HSE06 gives V₄O₉ (space group Pnma) a calculated VBM–CBM gap of 0.0 eV.

r2SCAN+rVV10 predicts that the (01-18) surface of Pb3CdSe4 (space group R-3m) has an ionisation energy of 4.6 eV.

r2SCAN gives TaAlCaO₅ (space group C2/c) an incompressibility of 121 GPa.

G₀W₀@r2SCAN predicts that Y₄GeTe₃ (space group Cmmm) has a G0W0 electron lifetime at 2 eV of 4.6 fs, a λ_IMFP of electrons at an energy of 2 eV (G0W0) of 1.6 nm, a λ_IMFP of electrons at an energy of 5 eV (G0W0) of 0.7 nm, a hot-hole lifetime at 2 eV (G0W0) of 6.8 fs and a hole λ_inel (2 eV, G₀W₀) of 1.62 nm.

r2SCAN predicts that Ni₅Ba₂Si₄ (space group C2/m) has a modulus of elasticity in shear of 28 GPa and an elastic modulus of 73 GPa.

In experiments on CaTe3O8 (C2/c), the density is 5.699 g/cm³ (carlfriesite, calculated from cell, X-ray). r2SCAN predicts that CaTe3O8 (space group C2/c) has a calculated density of 5.65 g cm⁻³, an energy relative to competing phases of -29 meV per atom and a cohesive energy of 4.17 eV atom⁻¹.

r2SCAN with independent particles and HSE06's gap, where absorption reaches 1 per μm predicts that CdGeO₃ ilmenite (space group R-3) (remark: by direct transitions alone, 0.30 eV above the indirect gap) has an E(α = 1 μm⁻¹) of 3.68 eV.

r2SCAN predicts that a (210)-oriented surface of MnMoNb₄ (space group P4/mmm) (without spin polarization) has a surface energy γ of 2.8 J/m².

r2SCAN+U gives CuFeO3 (space group P2/m) a volume of 10 A^3/atom.

r2SCAN, from the Fermi surface predicts that Ta2V3Ge (space group P63/mmc) has an average plasma frequency of 3.14 eV.

HSE06 gives Ca₂SiS₄ (space group Pnma) a calculated VBM–CBM gap of 4.3 eV.

r2SCAN+rVV10 predicts that a (001)-oriented surface of HoSe₂ (space group P4/nmm) has a surface energy γ of 0.7 J/m².